According to r2SCAN meta-GGA, an In atom (neighbours O at 2.06, 2.11, 2.15, 2.17 and 2.29 Å; nearest metal Ga at 3.15 Å; 2.58 Å from the defect) at an O vacancy (charge +1; the missing O was bonded to 1 In and 2 Ga; nearest metals Ga at 1.5 Å, Ga at 2.5 Å, In at 2.6 Å, In at 3.4 Å and Ga at 3.6 Å) in amorphous oxide of In and Ga in the atomic ratio 1:5 (remark: not checked against measurements; a learned potential made the glass; this method's Ga and In couplings were 30 to 70% too small in two measured radicals; the isotropic part lacks core polarization; this form is never the stable one in HSE06) has an isotropic hyperfine constant A_iso of ¹¹⁵In of 145 MHz, a ¹¹⁵In HFCC (smallest-magnitude principal component) of 140 MHz, a ¹¹⁵In hyperfine interaction along the principal axis of second-strongest coupling of 141 MHz and a ¹¹⁵In HFCC (largest-magnitude principal component) of 154 MHz.
According to rev-vdW-DF2//r2SCAN+rVV10, SiHCl3 adsorbate on a dried a-SiO2 slab with strained, exposed Si and 1.4 free OH groups/nm² (undissociated, 0.69 molecules/nm²) (remark: the same calculation in r2SCAN+rVV10 missed its lab check; one small patch, and a learned potential made the glass; the surface is metastable, as it has a lower form; at best metastable, as a reacted form is lower in r2SCAN+rVV10) has a binding energy to the surface (negative if bound) of -0.50 eV.